DFT results

The initial uptake of (cyclopentadienyl)tris(dimethylamido)hafnium after the inhibitor 3-hexyne (100 Pa; a full layer wherever it stays) on bare Cu(111) versus amorphous HfO2 with 6.7 OH per nm² (precursor at 10 Pa) was studied in transition-state theory on optB88-vdW//r2SCAN+rVV10 (no better than guessing on published processes) (remark: r2SCAN+rVV10 missed its lab check on sticking probabilities; first steps on ideal surfaces, not a film's selectivity; one patch of a glass that a learned potential made; this approach missed its lab check on selectivity; uptake on Cu(111) is rough), where its log10 of the uptake rate ratio of Cu(111) to HfO<sub>2</sub> at 150 °C equals -0.1, its log10 of the uptake rate ratio of Cu(111) to HfO<sub>2</sub> at 250 °C equals -0.8 and its log10 of the uptake rate ratio of Cu(111) to HfO<sub>2</sub> at 350 °C equals -1.6.